DFT results

crystal  symmetry  theory  volume [Å³ per atom]
LiMnSi  P4/nmm  r²SCAN  16